TiCo2Ge (P6_3/mmc) was studied in DFT-r2SCAN, where its Co 3d contribution to N(EF) in states per eV per Co atom equals 0.40, its Ti 3d contribution to N(EF) in states per eV per Ti atom equals 0.44, its Ge 4s contribution to N(EF) in states per eV per Ge atom equals 0.008 and its Ge 4p contribution to N(EF) in states per eV per Ge atom equals 0.16.
C16H26Cl2CoN2O2 (P-1) was studied in r2SCAN+rVV10, where its calculated Eg equals 1.75 eV.
Within DFT-r2SCAN, IrZnF6 (P-31c) is found to have a formation energy relative to the convex hull of 6 meV/atom, an E_coh per atom of 3.74 eV per atom, a D_calc of 6.29 g/cc, an E_form (SOC) of -2.039 eV per atom and a cohesive energy with SOC of 3.68 eV per atom.
W2Fe3Co (P63/mmc) was studied in DFT-r2SCAN, where its average interband contribution to Im(ε) in the 800–2500 nm range equals 53.
Within r2SCAN+rVV10, InCdSrBr5 (C2/c) is found to have a ⟨V_Bader⟩(Sr) of 19.6 Å3, a ⟨V_Bader⟩(Cd) of 21.3 Å3, a ⟨V_Bader⟩(In) of 34.1 Å3 and a ⟨V_Bader⟩(Br) of 42.5 Å3.
Within r2SCAN shifted to the HSE06 gap, Li3YPu2S6 (C2/m) is found to have a n(0) of 2.33, a high-frequency dielectric constant ε∞ of 5.43, a 589 nm refractive index of 2.48, a birefringence in the long-wavelength limit of 0.207, an optical anisotropy Δn (589 nm) of 0.302 and an energy at which direct absorption first reaches 1 per micrometre of 2.49 eV.
Within r2SCAN+rVV10, NpCs3O2Cl4 (C2/c) is found to have a magnitude of the spin contribution to the neptunium magnetic moment in the presence of SOC of 1.45 μB and a total spin magnetic moment with spin-orbit coupling of 1.90 μB per formula unit.
Os3MnLa5O16 (P-1) was studied in r2SCAN+U, where its Os–O nearest-neighbor distance equals 1.94 angstrom, its Mn–O nearest-neighbor distance equals 2.12 angstrom and its La–O nearest-neighbor distance equals 2.41 angstrom.
InPr2Ge2 (P4/mbm) was studied in DFT-r2SCAN, where its unsigned quadrupole coupling constant (QCC) of Ge equals 51.4 MHz and its highest Ge NQR frequency equals 8.56 MHz.
Sr2CuSe2O6Cl2 (P2_1/c) was studied in DFT-r2SCAN, where its net magnetic moment μ equals 0.00 μB per atom.
Within DFT-r2SCAN, CoFe7 (Cmmm) is found to have a net magnetic moment μ of 2.55 μB per atom.
Pt2ScSr (R-3m) was studied in DFT-r2SCAN, where its bare conduction-electron plasma energy Ep equals 3.62 eV, its lowest principal unscreened plasma frequency equals 3.51 eV, its lowest bulk plasmon energy equals 9.33 eV, its opaque-surface solar absorptance α_sol equals 47 %, its VLT (10 nm film) equals 23 % and its hyperbolic spectral bandwidth Δ(ħω) equals 0.00 eV.
Within DFT-r2SCAN, Pd2MgAs (Pnma) is found to have a ⟨V_Bader⟩(Mg) of 6.3 Å3, a ⟨V_Bader⟩(Pd) of 21.0 Å3 and a ⟨V_Bader⟩(As) of 18.4 Å3.
Ir4Ba3Si16 (I4/mmm) was studied in DFT-r2SCAN, where its Fermi-level DOS including spin-orbit effects equals 0.54 per eV per atom.
Within DFT-r2SCAN, Hf2Zr3TaN6 (C2/m) is found to have an absorption cross section per unit volume of a small sphere in water from 400 to 700 nm of 50 μm²/μm³ and an absorption cross section per unit volume of a small sphere in water from 700 to 1350 nm of 0.91 μm²/μm³.
Within DFT-r2SCAN, Ni4V2HfAs4 (Pm) is found to have a plasma frequency of 1.13 eV, an rms electron group velocity at EF of 1.46 ×10⁵ m/s, an interconnect figure of merit ρλ of 61.3 ×10⁻¹⁶ Ω m², a min. plasma freq. of 0.56 eV, a maximum plasma frequency of 1.43 eV and a resistivity–mean free path product along the best axis of 41.5 ×10⁻¹⁶ Ω m².